DFT results

| crystal | symmetry | system | theory | remark | surface energy [J/m2] |
|---|---|---|---|---|---|
| Ca1 O6 Sr1 Ti2 (100) surface | I-42m, tetragonal | 8.1 Å thick | GGA-PBEsol | - | 1.1 |
| Ni1 Pt1 Si2 (100) surface | Pmn2_1, orthorhombic | 3.5 Å thick | LDA | - | 1.7 |
| Li1 Pt2 Sn1 (10-10) surface | P6_3/mmc, hexagonal | 3.9 Å thick | r²SCAN+SOC | doubtful: it includes the strain energy of another functional's geometry | 1.3 |
| TiSe | Pnma | (001) surface, 6.3 Å film | GGA-PBE | - | 0.8 |
| Ge1 Pt2 Si1 (100) surface | Pmma, orthorhombic | 7.5 Å thick | PET-OMAD-S (machine-learned potential) | - | 0.7 |
| Al3 As2 Sb1 (11-20) surface | P3m1, trigonal | 4.1 Å thick | r²SCAN | - | 0.6 |
| cadmium germanium nitride (11-20) surface | P3m1, trigonal | 9.8 Å thick | GGA-PBEsol | - | 0.6 |
| wurtzite GaSb | P63mc | (10-10) surface, 7.6 Å film | GGA-PBE | - | 0.4 |
| Hg3Zn2CdS3Se3 | P31m | (10-10) surface, 18.5 Å film | GGA-PBEsol | - | 0.3 |
| P2 Ta1 V1 (010) surface | Imm2, orthorhombic | 9.9 Å thick | r²SCAN | doubtful: it includes the strain energy of another functional's geometry | 2.8 |
| TiCrO4 | Cmmm | (010) surface, 13.0 Å film | WC | doubtful: it includes the strain energy of another functional's geometry | 0.6 |
| Pd1 Pt1 Sn8 (100) surface | C222, orthorhombic | 9.8 Å thick | GGA-PBE | - | 0.7 |
| Al1 As2 Ga1 (100) surface | Pmn2_1, orthorhombic | 6.1 Å thick | PET-OMat-S (machine-learned potential) | - | 0.6 |
| TeSe | P4/mmm | (110) surface, 8.6 Å film | PET-OMat-S (machine-learned potential) | - | 0.0 |
| Cd1 Cu2 La2 (100) surface | Cmmm, orthorhombic | 8.7 Å thick | GGA-PBE | - | 1.0 |
| Fe2 Ni1 Pt1 (110) surface | Pmmm, orthorhombic | 8.5 Å thick | PET-OMat-S (machine-learned potential) | - | 1.9 |
| ε-Ag3Sn (100) surface | Pmmn, orthorhombic | 9.6 Å thick | PET-OMat-S (machine-learned potential) | - | 0.5 |
| Al4 Au1 Pd1 (11-20) surface | R-3m, rhombohedral | 4.2 Å thick | GGA-PBE | - | 1.2 |
| FeSi-type cobalt monosilicide (001) surface | - | 11.0 Å thick | GGA-PBE | doubtful: it includes the strain energy of another functional's geometry | 1.9 |
| orthorhombic copper germanium selenide (100) surface | Imm2, orthorhombic | 4.0 Å thick | PBE+D3(BJ) | doubtful: it includes the strain energy of another functional's geometry | 0.5 |
| Ti2VC3 | Immm | (001) surface, 9.0 Å film | PET-OMat-S (machine-learned potential) | - | 3.2 |
| HfTa3 | Cmmm | (010) surface, 11.8 Å film | LDA | doubtful: it includes the strain energy of another functional's geometry | 2.3 |
| Ge4 Nb1 Ti1 (110) surface | F222, orthorhombic | 6.6 Å thick | GGA-PBE | - | 1.3 |
| NbAsP | C2/m | (100) surface, 4.0 Å film | LDA | doubtful: it includes the strain energy of another functional's geometry | 1.7 |